First-principles data

compound & space group & system & expt. & theory & remark & result \\
\hline
gallium antimonide & P3m1 & neutral Ga monovacancy, 36-atom cell & undoped GaSb (F-43m): band gap = 0.67 eV (direct) & r²SCAN & - & calculated maximum gap around the Fermi energy 0.300 eV; calculated HOMO-LUMO gap 0.000 eV \\
BST50 & I4mm & - & - & MACE-MPA-0 (machine-learned potential) & doubtful: the cell and its end members may not have kept one structure & alloy formation enthalpy from the P4mm parent compounds BaTiO3 and SrTiO3 7.594 meV atom⁻¹ \\